{"formula": "rhombohedral HgSnF6", "sg": "R-3, No. 148", "xc": "HSE06 hybrid DFT", "computed direct band gap [eV]": 4.401}
{"formula": "orthorhombic Ti2AgAl3", "sg": "Cmmm, No. 65", "xc": "DFT (PBEsol)", "density of electronic states g(E) within roughly 0.2 eV on either side of the Fermi level [states/eV per atom]": 0.535, "Hill-averaged shear modulus GH [GPa]": 67.90, "Hill-averaged Young's modulus [GPa]": 171.2, "free-carrier plasma energy averaged over all directions [eV]": 3.571, "bulk resistivity × MFP, directional mean [10⁻¹⁶ Ω m²]": 16.75, "polycrystalline Poisson's ratio ν (Hill average)": 0.260}
{"formula": "cubic Cs2NaZnF6", "sg": "Fm-3m, No. 225", "xc": "AM05", "remark": "doubtful: the average over energy may be far from the value at the Fermi level itself, and can even change the other way", "density of electronic states g(E) within roughly 0.2 eV on either side of the Fermi level [states/eV per atom]": 0.961}
{"formula": "monoclinic HfTaGe4", "sg": "C2/m, No. 12", "xc": "HSE06 hybrid DFT", "density of electronic states g(E) within roughly 0.2 eV on either side of the Fermi level [states/eV per atom]": 0.338}